Calculated properties

r2SCAN+rVV10//rev-vdW-DF2 gives the elementary step Al(C2H5)Cl* → Al(C2H5)* + Cl* on the Al/Cu-terminated η2-CuAl(001) surface, with cell axes ordered b < c < a (remark: this method puts whole depositions too far uphill) a reaction energy with each species adsorbed separately of 0.24 eV.
r2SCAN+rVV10//rev-vdW-DF2 gives HI* → H* + I* on CH2CHCH2-precovered Mo(110) (2.7 CH2CHCH2/nm²) (in-plane cell area 1.12 nm²) (remark: not checked against measurements) a reaction energy with each species adsorbed separately of -2.67 eV.
optB88-vdW//rev-vdW-DF2 predicts that the reaction cod* → cyclo[CCH2CH2CHCHCH2CH2CH]* + H* on Rh(100) (cod: 1,5-cyclooctadiene) (remark: not checked against measurements) has a reaction energy with each species adsorbed separately of -0.24 eV.
RPBE//r2SCAN+rVV10 gives the etch step (*Ge)SiF3 → *GeF + SiF2(g) (SiF2 leaving) on hydrogen-terminated germanium (111) with one Ge-H bond per top-layer atom (simulation cell of 1.25 nm²) (remark: not checked against measurements) an energy change to the adsorbed products prior to desorption of 2.36 eV.
optB88-vdW//rev-vdW-DF2 gives the reaction Hf(MeCp)(NH)* → Hf(MeCp)* + NH* on Hf/N-terminated HfN(100) (remark: this method puts whole depositions too far uphill) a reaction energy with each species adsorbed separately of 1.99 eV.
RPBE//rev-vdW-DF2 gives the reaction Al(CH3)2* + RuF5* → Al(CH3)2F* + RuF4* on Al/Ru-terminated RuAl(110) (remark: this method puts whole depositions too far uphill) a reaction energy with each species adsorbed separately of -1.47 eV.
r2SCAN+rVV10//rev-vdW-DF2 gives the reaction Ir(C2H4)2(Cp)* + O* → Ir(cyclo[CCHCHCHCH])(C2H4)2* + OH* on Ir(211) (remark: this method puts whole depositions too far uphill; an adsorbate's ring lies on the surface, and has nearly left its metal) a reaction energy with each species adsorbed separately of -0.53 eV.
RPBE//rev-vdW-DF2 gives the reaction PtHF5* + H* → PtF5* + H2* on Pt(111) (remark: this method puts whole depositions too far uphill) a reaction energy with each species adsorbed separately of 0.77 eV.
RPBE//rev-vdW-DF2 gives SiH3Cl* → SiH2Cl* + H* on the Ni-terminated δ-Ni2Si(100) surface (b < a < c setting) with 13.4 Si/nm² preadsorbed (in-plane cell area 1.05 nm²) (remark: not checked against measurements; the surface itself rearranges) a reaction energy with each species adsorbed separately of -1.31 eV.
optB88-vdW//rev-vdW-DF2 predicts that the reaction SiF3CH3* → CH3* + SiF3* on Co/Si-terminated CoSi2(110) (remark: not checked against measurements) has a reaction energy with each species adsorbed separately of -0.24 eV.
RPBE//r2SCAN+rVV10 predicts that the reaction O-H* + O-SiHMe(OEt)* → (O)2SiHMe* + EtOH (later ligand exchange; following O-H* + SiHMe(OEt)2 → O-SiHMe(OEt)* + EtOH; the grafted Si is bonded to one O of the surface) on amorphous SiO2 with 4.1 OH per nm² (1.45 nm² cell) (remark: not checked against measurements; one patch of a glass that a learned potential made; the reference surface relaxed to a lower form) has a reaction energy to the separated products of 0.30 eV, an energy change to the adsorbed products, before desorption of 0.36 eV and a desorption energy of the gaseous byproduct of -0.07 eV.
optB88-vdW//rev-vdW-DF2 predicts that decomposition of Zr(C2H5)I3* to ZrI3* + C2H5* on D0₂₃-structured (I4/mmm) ZrAl3(110) with Al termination (remark: this method puts whole depositions too far uphill) has a reaction energy with each species adsorbed separately of 0.21 eV.
PBE0-D3(BJ) on r2SCAN+rVV10 geometries predicts that the reaction Ta-O + HCl → Ta-Cl + H-O of one molecule with one Ta-O bond in Ta2O5 with an amorphous structure (one scissile bond of 1.89 Å selected for a low-lying transition state, with 5 O around the target Ta and 2 Ta around the leaving O, whose other bond is at 160° to it) (remark: the same calculation in r2SCAN+rVV10 missed its lab check on reaction energies; a learned potential made the glass; the search is unsure in glasses with a metal; the attacked bond doesn't fully break) has a reaction energy relative to the gas-phase molecule and the pristine glass (negative = exothermic) of 0.08 eV.
rev-vdW-DF2 on r2SCAN+rVV10 geometries gives the reaction Si-N + CH3OH → Si-OCH3 + H-N of one molecule with one Si-N bond in amorphous SiBCN containing 8 atomic percent hydrogen (modeled as Si28B24N54C8H10) (averaged over 3 representative bonds) (remark: the same calculation in r2SCAN+rVV10 missed its lab check on reaction energies; the glass is a bond-switching model; this glass's gap and easiest reactions may be those of defects; many such bonds gave no path; at some sites the attacked bond doesn't fully break) a reaction energy relative to the gas-phase molecule and the pristine glass (negative = exothermic) of 1.72 eV.
RPBE//rev-vdW-DF2 gives the reaction Si2H6* + Cl* → SiH3SiH2* + HCl* on Ni/Si-terminated NiSi(010) (axes b < a < c) (remark: not checked against measurements; an adsorbate has partly split) a reaction energy with each species adsorbed separately of 0.83 eV.
ωB97M-V//r2SCAN+rVV10 predicts that the reaction O-H* + SiH3(NiPr2) → O-SiH3* + HNiPr2 (first ligand exchange) on hydroxylated monoclinic ZrO2(-111) with 2.3 terminal OH, 2.3 bridging OH and 2.3 H2O per nm² (A = 1.33 nm² per surface cell) (remark: not checked against measurements) has an energy of the separated products relative to the separated reactants, at the best site found of -0.99 eV.
optB88-vdW//rev-vdW-DF2 predicts that the reaction NiH(tmeda)Cl* → Ni(tmeda)Cl* + H* on Al-terminated Ni2Al3(10-11) (tmeda: tetramethylethylenediamine) (remark: this method puts whole depositions too far uphill) has a reaction energy with each species adsorbed separately of -0.05 eV.
rev-vdW-DF2//r2SCAN+rVV10 gives the ligand transfer O* + TaF5 → O-TaF4* + F*, which hands F to a top Mg atom (originally bonded to 5 O) on clean (100) surface of MgO (surface area of 1.41 nm² per cell) (remark: not checked against measurements; a halogen has also taken the site of a surface O) a reaction energy ΔE = E(product) − E(separated reactants), most favorable site found of -3.40 eV.
r2SCAN+rVV10 gives the reaction Zn-O + H2 → Zn-H + H-O of one molecule with one Zn-O bond in amorphous ZnSnO3 (at one 2.06 Å bond picked as typical, with the attacked Zn bonded to 5 O, and the leaving O to 2 Sn and 2 Zn at angles of 104°, 109° and 110° to the bond) (remark: this method missed its lab check on reaction energies; a learned potential made the glass; the search is unsure in glasses with a metal; reducing the cations instead may be far more favourable; the attacked bond doesn't fully break) a reaction energy relative to the gas-phase molecule and the pristine glass (negative = exothermic) of 1.31 eV.
r2SCAN+rVV10//rev-vdW-DF2 gives the surface step Si2H6* + F* → SiH3SiH2* + HF* on the Si/Ti-terminated (131) surface of C54 TiSi2, indexed with a < b < c (remark: not checked against measurements; an adsorbate has partly split) a reaction energy with each species adsorbed separately of 0.73 eV.
RPBE//r2SCAN+rVV10 predicts that the etch step *Pd + *F → PdF(g) (the Pd is an adatom, and takes F from the terrace) on Pd(111) at a terrace loading of 1.0 F/nm² (surface area of 1.05 nm² per cell) (remark: not checked against measurements; its electronic state is in doubt; the open-shell product is less sure) has a reaction energy to the separated products of 1.49 eV and a desorption energy of the product molecule of 1.77 eV.
RPBE//rev-vdW-DF2 predicts that the reaction Mo(NH3)(CO)5* → Mo(NH2)(CO)5* + H* on Mo/N-terminated β-Mo2N(001) (remark: this method puts whole depositions too far uphill) has a reaction energy with each species adsorbed separately of 0.17 eV.
RPBE//rev-vdW-DF2 gives the reaction Al(Me-amd)(C2H5)2* → Al(C2H5)2* + Me-amd* on Al/Cu-terminated θ-CuAl2(101) (Me-amd: N,N'-dimethylacetamidinate) (remark: this method puts whole depositions too far uphill) a reaction energy with each species adsorbed separately of -0.06 eV.
HSE06-D3(BJ)//r2SCAN+rVV10 with a ωB97M-V cluster correction gives the reaction C3H7* → H* + C3H6(g) (β-hydride elimination; the group's β H atom goes to the Si atom that bore the alkyl) at the two atoms of one dimer (Si-C3H7 and Si-H) on otherwise H-covered Si(001)-2×1 (2.36 nm² cell) (remark: not checked against measurements) a reaction energy to the separated products of 1.57 eV, an energy change to the adsorbed products, before desorption of 1.36 eV and a desorption energy of the gaseous byproduct of 0.22 eV.